RPBE//rev-vdW-DF2 gives the Co(CO)3* fragmentation step giving Co(CO)2* + CO* on an Co(0001) slab (remark: this method puts whole depositions too far uphill; a ligand is bound by another atom than usual) a reaction energy with each species adsorbed separately of -0.21 eV.

r²SCAN+rVV10//rev-vdW-DF2 predicts that the reaction Al(CH2CHCH2)(N(CH3)2)2* → Al(N(CH3)2)2* + CH2CHCH2* on Al/Rh-terminated RhAl(110) (remark: this method puts whole depositions too far uphill) has a reaction energy with each species adsorbed separately of -0.42 eV.

rev-vdW-DF2//r²SCAN+rVV10 gives the reaction BH2* + H* → BH* + H2(g) (elimination from an adsorbed fragment; the group's H leaves with the other site's H) at neighbouring atoms of two dimers in one row (Ge-BH2 and Ge-H) on Si(001)-(2×1):H surface, apart from the reacting sites (2.36 nm² slab cell) (remark: not checked against measurements; other bonds change too; the path's product lies well above the lowest; the surface rearranged as it relaxed) a reaction energy to the separated products of 1.72 eV, a surface reaction energy excluding product desorption of 1.66 eV and a desorption energy of the gas-phase product of 0.06 eV.

optB88-vdW//r²SCAN+rVV10 gives the reaction Ru(EtCp)2 → Ru(EtCp)* + EtCp* (Ru(EtCp)2 = bis(ethylcyclopentadienyl)ruthenium) at a full inhibitor layer of trichloro(propyl)silane (bound by Si(nPr)Cl3 → SiC3H7Cl2* + Cl*; 2.0 per nm²), less one molecule per cell, on clean Cu(111) (lateral cell area: 1.48 nm²) (remark: not checked against measurements; the inhibitors move aside, over an unknown barrier) an energy change of reaction from isolated reactants to adsorbed products of -0.53 eV.

rev-vdW-DF2//r²SCAN+rVV10 predicts that the reaction NH2* + H* → NH3(g) (recombinative desorption) at two neighbouring top atoms (Ga-NH2 and Ga-H) on otherwise H-covered GaN(0001), strained by +1.5% in its plane (H on three top atoms in four, 1.08 nm² cell) (remark: not checked against measurements) has a reaction energy to the separated products of 2.34 eV, a surface reaction energy excluding product desorption of 0.62 eV and a desorption energy of the gas-phase product of 1.71 eV.

r²SCAN+rVV10//rev-vdW-DF2 predicts that the Ir(111) surface step O3(a) → O2(a) + O(a) (1.2 MeCp/nm² preadsorbed) (simulation cell of 1.61 nm² in the surface plane) (remark: not checked against measurements; an adsorbed state may be short-lived; it may split as it lands) has a reaction energy with each species adsorbed separately of -2.28 eV.

r²SCAN+rVV10//rev-vdW-DF2 gives breakdown of CH2C already adsorbed on Al/Ni-terminated NiAl(110) into CH2* and adsorbed C (remark: not checked against measurements) a reaction energy with each species adsorbed separately of 0.72 eV.

r²SCAN+rVV10//rev-vdW-DF2 gives the CH3CH(CH3)NCHCHNC(CH2)CH3* → CH3CH(CH3)NCHCNC(CH2)CH3* + H* step on the Ni-terminated δ-Ni2Si(100) slab (axes b < a < c) (remark: not checked against measurements) a reaction energy with each species adsorbed separately of 0.37 eV.

rev-vdW-DF2//r²SCAN+rVV10 gives the reaction Si2H6 → SiH3* + SiH3* (dissociative adsorption) on clean Rh(111) (0.99 nm² slab cell) (remark: not checked against measurements; its electronic state is in doubt; other bonds change too; r2SCAN+rVV10's magnetism here may be an artefact) a product energy referenced to the separated reactants of -5.77 eV.

r²SCAN+rVV10 predicts that the reaction O-H* + Hf(NMe2)4 → O-Hf(NMe2)3* + HNMe2 (Hf(NMe2)4 = tetrakis(dimethylamido)hafnium) at a full inhibitor layer of (dimethylamino)trimethylsilane (bound by SiMe3(NMe2) + H* → SiC3H9* + C2H7N; 0.7 per nm²) on SiOCH, modeled as methylated amorphous SiO2 with 2.8 Si-CH3 and 1.4 OH per nm² (lateral cell area: 1.45 nm²) (remark: not checked against measurements; one patch of a glass that a learned potential made; the slab may have a lower form) has an energy change of reaction from isolated reactants to adsorbed products of -1.55 eV and an energy of the separated products relative to the separated reactants of -0.90 eV.

HSE06-D3(BJ)//r²SCAN+rVV10 predicts that the reaction N-H* + Ru(EtCp)(dmpd) → N-Ru(dmpd)* + EtCpH (Ru(EtCp)(dmpd) = (2,4-dimethylpentadienyl)(ethylcyclopentadienyl)ruthenium) on a-Si3N4 slab terminated by NH2 (4.3 nm⁻²) and NH (4.3 nm⁻²) (lateral cell area: 1.16 nm²) (remark: not checked against measurements; its edge-sharing tetrahedra may be unusually reactive; one patch of a glass that a learned potential made; the slab has a lower form) has an energy change of reaction from isolated reactants to adsorbed products of 0.72 eV, an energy of the separated products relative to the separated reactants of 1.48 eV and an E_des of the gaseous product of 0.76 eV.

optB88-vdW//rev-vdW-DF2 gives the reaction AlH2(EtCp)* → AlH2* + (EtCp)* on Al/Co-terminated CoAl(110) (remark: this method puts whole depositions too far uphill) a reaction energy with each species adsorbed separately of 0.07 eV.

r²SCAN+rVV10//rev-vdW-DF2 predicts that the reaction Mo(NH2)Cl4* → Mo(NH2)Cl3* + Cl* on Mo/N-terminated β-Mo2N(001) (remark: this method puts whole depositions too far uphill; may include the slab's own magnetism) has a reaction energy with each species adsorbed separately of -0.74 eV.

RPBE//rev-vdW-DF2 predicts that Ta(NH2)Br5* → Ta(NH)Br5* + H* on the N-terminated ε-TaN(10-11) surface (remark: this method puts whole depositions too far uphill) has a reaction energy with each species adsorbed separately of -1.02 eV.

rev-vdW-DF2 gives the CCCH2CHO* fragmentation step giving CH2CHO* + C2* on an W(110) slab (remark: not checked against measurements) a reaction energy with each species adsorbed separately of -0.40 eV.

RPBE//rev-vdW-DF2 predicts that dissociation of adsorbed PH2 into PH* and H* on Si-terminated NiSi2(111) (remark: not checked against measurements) has a reaction energy with each species adsorbed separately of -0.08 eV.